According to HISS, In4AlN5 in Imm2 has a CBM effective mass of 0.16 m₀.